Simulation summary

r2SCAN run on MAX-phase V2GeC, after r2SCAN structural relaxation finished: average Fermi velocity = 4.05 ×10⁵ m/s